ScZr₃Co₈ [R3m], Ti dopant on a Sc site, 1 in 4 by r²SCAN+SOC (remark: doubtful: it includes the strain energy of another functional's geometry) -> substitution energy 0.15 eV
SrMoF₆ [Fm-3m] by GGA-PBEsol -> spin polarization near EF 100 %, largest atomic spin magnetic moment 1.234 μ_B
Ca₂PtPd₃Ga₄ [P-4m2], neutral antisite Ga on the Pd sublattice (4-fold site), 30-atom cell by GGA-PBEsol -> average DOS within approximately ±0.4 eV of the Fermi level 0.474 states/eV per atom
Sc₅Co₄Pd [P4/mmm], (110) face, 6.5 Å film by r²SCAN -> work function φ 3.94 eV
Ag2CdSnS2Se2 [P1] by HSE -> unit-cell edge length a 5.871 angstrom, unit-cell edge length b 5.886 angstrom, unit-cell edge length c 7.378 angstrom, density 5.256 g/cc, mean NN distance 2.503 angstrom, average distance from Cd to its 4 nearest neighbors 2.626 angstrom
TiNbS₄ [P2/m] by PBEsol+DMFT -> theoretical bandgap 0.00 eV
Pb₂CuO₂F₂ [Fmmm] by v2-sregTM -> theoretical bandgap 0.00 eV
Ti₂Sn [Pnma], (001) face, 4.3 Å film by r²SCAN -> surface energy γ 1.68 J m⁻²